Calculated properties

compound  space group  theory  result
C44H32  P-1  HSE06  computed minimum vertical gap between the valence and conduction bands 1.50 eV; bandgap calculated with spin–orbit coupling (SOC) 1.48 eV
Li2NiBr4  Cmmm  r2SCAN+U  maximum sphere-projected spin moment 1.64 μ_B
Sc-Zn compound ScZn  Pnma  r2SCAN  bulk resistivity times mean free path along the axis where the product is largest 36.3 ×10⁻¹⁶ Ω m²; spin polarization of the current -13 %
La-Co-Cu compound La2Co2Cu  Immm  r2SCAN  stiffness coefficient c44 12.5 GPa; stiffness coefficient c55 11.0 GPa; stiffness coefficient c66 27.2 GPa
La-Ga-Al compound LaGaAl  Pnma  r2SCAN  mean Bader atomic volume of lanthanum 24.4 Å3; mean Bader atomic volume of gallium 27.9 Å3; mean Bader atomic volume of aluminum 18.2 Å3
Ir-Pd-In compound IrPdIn2  Fm-3m  r2SCAN  reflection dip wavelength λ_dip 450 nm; reflectance at the dip 33 %
Ni-Au-Zn compound NiAu6Zn12  R-3m  r2SCAN  volume-normalized absorption cross section of a small nanosphere in water (400–700 nm) 11 μm²/μm³; volume-normalized absorption cross section of a small nanosphere in water (700–1350 nm) 3.4 μm²/μm³
Zr6NiZn2  P-62m  r2SCAN  Zn quadrupolar coupling magnitude 18.9 MHz; highest zero-field quadrupole resonance frequency of the Zn nuclei 5.67 MHz
BaInSb (barium indium antimonide)  Pnma  r2SCAN+rVV10  volume-normalized absorption cross section of a small nanosphere in water (400–700 nm) 12 μm²/μm³; volume-normalized absorption cross section of a small nanosphere in water (700–1350 nm) 4.0 μm²/μm³
Cs2CeGdS4 (cesium cerium gadolinium sulfide)  P-3m1  r2SCAN+rVV10 shifted to the HSE06 gap  static refractive index n(0) 2.03; ε_∞ 4.12; optical constant n at 589 nm 2.09; optical anisotropy Δn in the long-wavelength limit 0.061; birefringence Δn at 589 nm 0.073; Abbe number (ν_d) 23
Li3IrH4 (lithium iridium hydride)  Cmcm  HSE06  computed minimum vertical gap between the valence and conduction bands 0.71 eV; bandgap calculated with spin–orbit coupling (SOC) 0.49 eV; computed minimum direct band gap with spin-orbit coupling 0.56 eV
C3HF6KO4S2  C2/c  r2SCAN+rVV10  mean Bader atomic volume of potassium 20.0 Å3; mean Bader atomic volume of hydrogen 5.0 Å3; mean Bader atomic volume of carbon 6.9 Å3; mean Bader atomic volume of oxygen 17.4 Å3; mean Bader atomic volume of sulfur 6.8 Å3; mean Bader atomic volume of fluorine 15.1 Å3